- hydroxylated bixbyite Y2O3(111), with 3.1 bridging OH per nm², surface Y atom (bonded to 6 O, and to S of the adsorbate; 1.5 Å below the adsorbate-free surface's top heavy atom) beside reacted EtSH (split into C2H5S (on Y) and H (on O)), coverage 0.52 per nm²: r2SCAN ΔSCF on r2SCAN+rVV10 geometries (remark: its lab check passed, but had no case like this; other products may be lower; less sure for a transition metal in a compound) Y 3d5/2 core-level shift with respect to the substrate line 0.63 eV, initial-state component of the Y 3d5/2 binding energy shift with respect to the substrate line 0.71 eV, Y 3d5/2 core-level shift from the substrate line (final-state part only) -0.08 eV